DFT results

Calculations on Ba2SiGeO6 (P21) with PBEsol yield a mean Ge–neighbor distance (4 nearest neighbors) of 1.767 Å and a mean Si–neighbor distance (4 nearest neighbors) of 1.645 Å.
Calculations on SnGeO4 (C2) with PBE yield a mean Ge–neighbor distance (4 nearest neighbors) of 1.772 Å.
With r2SCAN, we obtain for Si5C3Ge2 (Cm) a mean Ge–neighbor distance (4 nearest neighbors) of 2.303 Å.
Calculations on SnGe3Si8 (C2) with r2SCAN yield a mean Ge–neighbor distance (4 nearest neighbors) of 2.407 Å and a mean Sn–neighbor distance (4 nearest neighbors) of 2.541 Å.
Calculations on SiGeO4 (C222_1) with PBEsol yield a mean Ge–neighbor distance (4 nearest neighbors) of 1.742 Å.
With PBE, we obtain for SnGeSi2O8 (C2) a mean Ge–neighbor distance (4 nearest neighbors) of 1.757 Å and a mean Sn–neighbor distance (4 nearest neighbors) of 1.956 Å.
Calculations on TiGe2O6 (C222) with r2SCAN yield a mean Ge–neighbor distance (4 nearest neighbors) of 1.737 Å.
With PBEsol, we obtain for Ti3GeO8 (P3m1) (remark: doubtful) a mean Ge–neighbor distance (4 nearest neighbors) of 1.743 Å.